rMS-RPBEl predicts that cubic TiRuNiAl (space group F-43m, No. 216) has a formation energy of -0.71 eV per atom.
DFT (PBEsol) gives tetragonal HgSc2Se4 (space group P-42m, No. 111) a Debye temperature derived from elastic moduli of 139.8 K.
DFT (r2SCAN) gives NbV2S3 (space group R32) a computed bandgap of 0.00 eV.
DFT (LDA) gives Ba2Ag3Ga (space group Pmm2) a lowest ω_opt(Γ) (< 0 if imaginary) of 65.88 cm-1.
hybrid DFT (HSE06) gives Rb2YBiS4 (space group P2/m) (at 4 GPa) an a-axis length of 6.981 Å, a b-axis length of 4.000 Å, a cell length c of 7.784 Å, a mass density of 4.772 g/cm³, a mean NN distance of 2.857 Å and an average distance from the Y site to its 6 nearest neighbors of 2.731 Å.
MACE-MPA-0 (machine-learned potential) gives CoNi3Al2 (space group P2/m) a bulk modulus K of 167 GPa.
PET-OMat-S (machine-learned potential) gives rhombohedral Be3MgSeTe3 (space group R3m, No. 160) (-2.4% strain along the [0001] axis, no transverse cell relaxation) a strain energy of 5.363 meV per atom and a stress along the uniaxial loading direction (positive for tension) of -2.997 GPa.
DFT (PBEsol) predicts that HfPtO4 (space group I41md) (remark: without LO-TO splitting) has a highest phonon wavenumber at q = 0 (without LO–TO splitting) of 768 cm-1.